First-principles data

According to DFT (PBE), ordered Sc₀.₅Al₀.₅N (Cm) has an energy per atom referenced to the P3m1 atomic arrangement of -20.63 meV atom⁻¹.
At the MEAM (force field) level, Fe₇Mn (P6̄m2) shows an incompressibility of 169 GPa.
According to r²SCAN+rVV10, ReMoS₂Se₂ (R3m) has a computed band gap of 0.00 eV.
At the r2SCAN meta-GGA level, TiTa7Al2C6 (P3m1) (-0.5% biaxial strain in the (0001) plane) shows an a of 3.105 Å, a lattice parameter c of 24.22 Å, a theoretical density of 11.83 g/cm^3, a ⟨dNN⟩ of 2.264 Å, a shortest C nearest-neighbour distance of 2.115 Å and a maximum distance from C to its first-shell neighbors of 2.245 Å.
According to DFT-LDA, iron (Im3̄m) (+0.8% biaxial strain in the (001) plane) has a magnetization M of 1.99 μB/atom. Experimentally, unstrained Fe (Im-3m) has a saturation moment per atom of 2.22 μB (bulk).
According to DFT-LDA, PbVCO (P3m1) has a V/N of 15.2 Å³/atom.
At the r²SCAN+rVV10 level, WRuSi (P6̄2m) shows a N(EF) of 1.137 states/eV per atom.
According to r2SCAN meta-GGA, zinc phosphide (Pn3̄m) has a theoretical density of 4.760 g/cm^3, a ⟨dNN⟩ of 2.445 Å, an a of 5.647 Å and a mean distance between the phosphorus site and the 6 closest atoms of 2.445 Å. Experiment gives Zn3P2 (tetragonal, P42/nmc) a density of 4.55 g/cm³ (286 K).
According to PET-OMat-S (machine-learned potential), Ti2Mo2C3 (R3m) (+2% biaxial strain in the (0001) plane) has a V/N of 11.7 Å³/atom.
According to DFT (PBE), IrMoO4 (Cmmm) (at 15 GPa) (remark: not the ground state) has an a of 6.344 Å, a lattice parameter b of 6.404 Å, a lattice parameter c of 3.131 Å, a theoretical density of 9.194 g/cm^3, a ⟨dNN⟩ of 1.950 Å and a shortest O nearest-neighbour distance of 1.930 Å.
According to DFT (PBE), Ti₃HfCP₃ (R3m) (-4.5% uniaxial strain along [0001], other dimensions held) has an electronic DOS in a window of about ±0.2 eV centered on the Fermi energy of 0.489 states/eV per atom, an E(ε) − E(0) of 23.95 meV atom⁻¹ and a tension-positive uniaxial stress of -11.70 GPa.
At the PW91 level, MgCdCo₄O₆ (P3m1) shows a magnetization M of 1.00 μB/atom.
According to DFT (PBE), PtNiGeSi (Pm) has a shortest Pt nearest-neighbour distance of 2.444 Å and a maximum distance from Pt to its first-shell neighbors of 2.966 Å.
According to GFN1-xTB (tight binding), Ti₃CN₂ (C2/m) (-3% biaxial strain in the (001) plane, other dimensions held) has an E(ε) − E(0) of 31.17 meV atom⁻¹ and an average in-plane normal stress (+ tensile, − compressive) of -19.73 GPa.
According to HSE06@PBE, W2MoO9 (Cmmm) (-1% uniaxial strain along [010]) has a computed band gap of 1.87 eV.
At the DFT (PBE) level, HfSi₄Ge₅ (I4̄m2) shows a theoretical density of 4.665 g/cm^3, a ⟨dNN⟩ of 2.450 Å, an a of 3.985 Å, a lattice parameter c of 29.33 Å and a mean distance between the hafnium site and the 4 closest atoms of 2.657 Å.